First-principles data

crystal & space group & system & functional & remark & result & experiment \\
\hline
CaSiSr & #216 & - & PBEsol & - & bulk modulus 35 GPa & - \\
CuP & #63 & same cell size and shape as RuP & r2SCAN & - & density of states within about 0.2 eV of the Fermi level 0.395 states/eV per atom; Drude plasma energy (mean over directions) 6.714 eV; resistivity times mean free path, ρλ (mean over directions) 9.644 10⁻¹⁶ Ω m² & - \\
Zr2SnN & P63/mmc & - & PBEsol & - & volume 16.9 Å³ per atom & - \\
Al$_2$Te$_3$ (aluminum telluride) & #9 & at 1 GPa & TPSSh & - & calculated band gap 2.10 eV & Al2Te3 (hexagonal, P63mc) at ambient pressure: band gap = 2.3 eV \\
Mg$_3$S$_3$Se$_2$Zn$_2$ & #8 & - & PBEsol & - & formation energy -1.08 eV per atom & - \\
Ag$_2$BaS$_2$SiTe$_2$ & #5 & - & PBEsol & - & volume 26.0 Å³ per atom & - \\
ordered GeS$_{1.5}$Se$_{0.5}$ & #1 & - & PET-MAD-S 1.6+D3(BJ) (machine-learned potential) & doubtful: it relaxed to a cell whose proportions differ from the given one's by over 8% & highest zone-centre vibration of the computed cell 445.3 cm⁻¹ & - \\
NaO$_2$RbZn & #15 & - & PBEsol+D3(BJ) & - & mean electron effective mass 0.31 electron masses & - \\